* amorphous SiO2 surface with 4.1 OH groups per nm², band of the symmetric Si-O stretch of O bonded to two Si (mixed with the skeletal bend at Si bonded to C, Cl and two O; the higher in wavenumber of 2 such; 3 modes per cell) at the reacting site after the step O-H* + O-Si(nPr)Cl2* → (O)2Si(nPr)Cl* + HCl (earlier: Si(nPr)Cl3 binds at O-H and loses Cl as HCl), simulation cell of 1.5 nm²: r²SCAN+rVV10 (remark: not checked against measurements; one small patch, and a learned potential made the glass; the product may have lower forms; less sure, as it couples to atoms that were held) IR band intensity per simulation cell (electric field along the surface normal) 6.7 km/mol
* clean Si(001)-2×1, band of the rock of GeH3 bonded to Ge (2 modes per cell) at the reacting site after the step GeH4(g) → GeH3* + H* (at neighbouring atoms of two dimers in one row (bare Si and bare Ge)), 2.4 nm² cell: PBEsol (remark: not checked against measurements; the product may have lower forms) IR band intensity per simulation cell (electric field along the surface normal) 0.4 km/mol
* amorphous InGaZnO4 with 6.9 OH per nm², band of the bend of OH bonded to Ga (the lower in wavenumber of 2 such; one mode per cell) at the reacting site after the step O-ZrCl3* + H2O → O-ZrCl2(OH)* + HCl (earlier: ZrCl4 binds at O-H and loses Cl as HCl), 1.2 nm² cell: r²SCAN+rVV10 (remark: not checked against measurements; one small patch, and a learned potential made the glass; other bonds also changed, which the equation doesn't show; the product may have lower forms) IR band intensity per simulation cell (electric field along the surface normal) 11 km/mol
* β-Si3N4(0001) functionalized with NH2 at 6.0/nm² and NH at 6.0/nm², band of the C-H stretch of CH bonded to two C and Ru (5 modes per cell) at the reacting site after the step N-H* + RuCp2 → N-Ru(C5H5)* + CpH, simulation cell of 1.5 nm²: HSE06-D3(BJ) (remark: not checked against measurements; the product may have lower forms) IR band intensity per simulation cell (electric field along the surface normal) 2.9 km/mol
* clean Ru(0001), band of the C-C stretch of CH bonded to two C and Ru (mixed with the bend of CH bonded to two C and Ru; the 5th highest in wavenumber of 5 such; one mode per cell) at the reacting site after the step RuCp2 → Ru(C5H5)* + C5H5*, simulation cell of 1.0 nm²: PBEsol (remark: not checked against measurements; the product may have lower forms) IR band intensity per simulation cell (electric field along the surface normal) 0.0 km/mol
* clean Mo(110), band of the rock of CH3 bonded to N (the 3rd highest in wavenumber of 4 such; one mode per cell) at the reacting site after the step SiMe3(NMe2) → SiMe3* + NMe2*, simulation cell of 1.1 nm²: r²SCAN+rVV10 (remark: not checked against measurements; the product may have lower forms) IR band intensity per simulation cell (electric field along the surface normal) 0.0 km/mol